According to PBE, Al$_4$CuNi$_3$ [Im-3m] has a B$_0$ of 150 GPa.
At the PBE level, a B-for-C substitution (B$_\text{C}$) in CGaMo$_2$ MAX phase [P6$_3$/mmc] (-0.75% biaxial strain in the (0001) plane (indexed on the ordered cell), 25% B doping) shows an electronic DOS in a window of about ±0.4 eV centered on the Fermi energy of 0.565 states/eV per atom.
According to PBEsol, the Ta$_2$W(010) surface [Fmmm] (film 6.9 angstroms in thickness) has a work function of 4.9 eV.
At the PBE level, Sr2HfZrO6 [I4/m] shows a calculated band-gap energy of 4.1 eV.
According to r2SCAN+D3(BJ), a 2D slab of monoclinic AsGe (layer number N = 1) (remark: doubtful) has a m$_e$* of 0.24 m_e.
At the PBEsol level, the chalcopyrite As$_2$CdGe(110) surface [I-42d] (film 6.3 angstroms in thickness) shows a specific surface energy of 0.6 J/m^2.
According to PBE+D3(BJ), a sheet of HfVS4 [P2/m] (2 layers) has an electronic DOS in a window of about ±0.2 eV centered on the Fermi energy of 0.450 states/eV per atom, a degree of spin polarisation around E$_F$ of 91.75 % and a largest on-site spin moment of 1.021 μB.
At the r2SCAN level, Al$_2$C$_4$Ti$_3$W$_3$ [P-3m1] shows an electronic DOS in a window of about ±0.4 eV centered on the Fermi energy of 0.323 states/eV per atom.